DFT results

cubic TiCaO$_3$
functional: DFT (PBE)
Hill shear modulus: 103.9 GPa
Hill-averaged Young's modulus: 260.4 GPa
elastic stiffness coefficient c$_{11}$: 332.6 GPa
elastic stiffness coefficient c$_{12}$: 97.57 GPa
elastic stiffness coefficient c$_{44}$: 95.71 GPa
experiment: TiCaO3 (perovskite, Pnma): shear modulus 104 GPa

ZnCuNaTe$_2$ (space group No. 115)
functional: DFT (PBEsol)
Hill shear modulus: 8.94 GPa
Hill-averaged Young's modulus: 25.16 GPa
elastic stiffness coefficient c$_{11}$: 78.43 GPa
elastic stiffness coefficient c$_{12}$: 23.65 GPa
elastic stiffness coefficient c$_{13}$: 33.14 GPa